Calculations on an As atom (bonded to 1 Al at 2.43 Å, 1 Ga at 2.43 Å and 1 In at 2.61 Å; 1.0 Å into the In0.5Ga0.5As from the interface) in a stack of Al2O3 film on the As-terminated In0.5Ga0.5As(001) substrate with r2SCAN ΔSCF on HSE06 geometries (remark: atoms' shifts narrowly missed their lab check; one small model of the interface; the alloy is an ordered stand-in) yield an As 3d core-level shift with respect to the mean binding energy in the In0.5Ga0.5As interior of -0.67 eV.

With HSE06 ΔSCF on r2SCAN geometries, we obtain for P on Ga's site in zinc-blende GaAs (space group F-43m) (charge 0, atom: As with 1 P at 2.35 Å and 3 Ga at 2.48 to 2.50 Å, 2.4 Å from the defect) (remark: such values missed their lab check; metastable, as the same atoms form a lower defect; one k-point can split like atoms by about 0.3 eV) an As 3d core-electron binding energy shift (ΔCEBE) relative to the pristine lattice of 0.39 eV.

Calculations on an arsenic monovacancy in CuAu-I ordered GaInAs2 (In and Ga in alternate (001) planes (the real alloy is mostly random), charge +1, atom: As with 2 Ga at 2.41 to 2.50 Å and 2 In at 2.64 to 2.67 Å, 4.0 Å from the defect) with HSE06 ΔSCF on r2SCAN geometries (remark: such values missed their lab check; one k-point can split like atoms by about 0.3 eV) yield an As 3d core-electron binding energy shift (ΔCEBE) relative to the pristine lattice of 0.40 eV.

With HSE06 ΔSCF on r2SCAN geometries, we obtain for a nitrogen monovacancy adjacent to arsenic incorporated on the nitrogen sublattice in wurtzite GaN (space group P6_3mc) (charge -1, atom: As with 4 Ga at 2.27 to 2.33 Å, part of the defect) (remark: such values missed their lab check) an As 3d core-level binding energy shift relative to substitutional As on the Ga site in charge state +2 of -5.40 eV.